Simulation summary

## BaAcTcN4 (space group P21/m, #11)
HSE results
calculated minimum vertical gap between the valence and conduction bands: 2.92 eV
bandgap calculated with spin–orbit coupling (SOC): 2.77 eV
calculated direct gap E_g,dir with spin-orbit coupling included: 2.90 eV

## Rb3Y3NpSe8 (space group R-3m, #166)
HSE results
calculated minimum vertical gap between the valence and conduction bands: 2.49 eV

## CsPrCdTe3 (space group Cmcm, #63)
HSE results
remark: 4f levels left out
calculated minimum vertical gap between the valence and conduction bands: 2.22 eV
bandgap calculated with spin–orbit coupling (SOC): 1.90 eV
calculated direct gap E_g,dir with spin-orbit coupling included: 1.98 eV

## CsFe2PdCl8 (space group C2/m, #12)
HSE results
calculated minimum vertical gap between the valence and conduction bands: 1.68 eV

## Rb2BaCdAs2 (space group Pmc21, #26)
HSE results
calculated minimum vertical gap between the valence and conduction bands: 0.81 eV
bandgap calculated with spin–orbit coupling (SOC): 0.74 eV

## Hg2(HF2)F3 (space group Cmcm, #63)
HSE results
calculated minimum vertical gap between the valence and conduction bands: 3.50 eV
bandgap calculated with spin–orbit coupling (SOC): 2.72 eV
calculated direct gap E_g,dir with spin-orbit coupling included: 3.39 eV

## Na4HgSb2 (space group R-3m, #166)
HSE results
calculated minimum vertical gap between the valence and conduction bands: 1.48 eV
bandgap calculated with spin–orbit coupling (SOC): 1.05 eV
calculated direct gap E_g,dir with spin-orbit coupling included: 1.30 eV

## Cs2RbMgH5 (space group Immm, #71)
HSE results
calculated minimum vertical gap between the valence and conduction bands: 3.35 eV
bandgap calculated with spin–orbit coupling (SOC): 3.09 eV

## BaPdTe (space group P63/mmc)
HSE results
calculated minimum vertical gap between the valence and conduction bands: 0.83 eV
bandgap calculated with spin–orbit coupling (SOC): 0.55 eV
calculated direct gap E_g,dir with spin-orbit coupling included: 0.74 eV

## Pa6BCl15 (space group Im-3m, #229)
r2SCAN+rVV10 results
calculated minimum vertical gap between the valence and conduction bands: 0.54 eV
bandgap calculated with spin–orbit coupling (SOC): 0.36 eV

## Cs2Er2PaS6 (space group C2/m)
HSE results
remark: 4f levels left out
calculated minimum vertical gap between the valence and conduction bands: 1.96 eV

## Cs2SnF6 (space group P-3m1, #164)
r²SCAN results
calculated minimum vertical gap between the valence and conduction bands: 6.65 eV
bandgap calculated with spin–orbit coupling (SOC): 6.63 eV